Computed values

transition-state theory on HSE06-D3(BJ)//r2SCAN+rVV10 run on Si(100)-(2×1):I with one I per dimer atom, etch step (*Si)2(*SiI)SiI + HI(g) → (*Si)(*SiI)SiI2 + *SiH (HI breaking the Si-Si back bond), 1.18 nm² supercell (remark: r2SCAN+rVV10 missed its lab check on barriers; a lower path may exist; includes the strain of a crowded layer) finished: log10 of the rate of crossing the barrier in s⁻¹ (from the gas at 1 Torr, per free site, 25 °C) = -39.9, log10 of the rate of crossing the barrier in s⁻¹ (from the gas at 1 Torr, per free site, 250 °C) = -21.8, log10 of the rate of crossing the barrier in s⁻¹ (from the gas at 1 Torr, per free site, 600 °C) = -12.0, log10 of the rate constant of crossing the barrier in s⁻¹ (from the adsorbed state, 25 °C) = -34.9, log10 of the rate constant of crossing the barrier in s⁻¹ (from the adsorbed state, 250 °C) = -14.9, log10 of the rate constant of crossing the barrier in s⁻¹ (from the adsorbed state, 600 °C) = -4.3
transition-state theory on HSE06-D3(BJ)//r2SCAN+rVV10 run on α-cristobalite SiO2(101) with a surface fluorine density of 4.9 nm⁻², etch step (*O)2SiF2 + ClF3(g) → (*O)SiF3 + *OClF2 (ClF3 breaking the Si-O back bond; once the site has reacted with 1 HF), 1.63 nm² supercell (remark: r2SCAN+rVV10 missed its lab check on barriers; a lower path may exist) finished: log10 of the rate of crossing the barrier in s⁻¹ (from the gas at 1 Torr, per free site, 25 °C) = -12.9, log10 of the rate of crossing the barrier in s⁻¹ (from the gas at 1 Torr, per free site, 250 °C) = -7.3, log10 of the rate of crossing the barrier in s⁻¹ (from the gas at 1 Torr, per free site, 600 °C) = -4.0, log10 of the rate constant of crossing the barrier in s⁻¹ (from the adsorbed state, 25 °C) = -5.6, log10 of the rate constant of crossing the barrier in s⁻¹ (from the adsorbed state, 250 °C) = 1.5, log10 of the rate constant of crossing the barrier in s⁻¹ (from the adsorbed state, 600 °C) = 5.3